crystal	symmetry	functional	remark	E_mix (ref. Au4SnGeSb2 and Au4SnSiSb2, both Imma) [meV atom⁻¹]
Sn2Au8SiGeSb4	C2/m	DFT (LDA)	doubtful: it includes the strain energy of another functional's geometry	0.172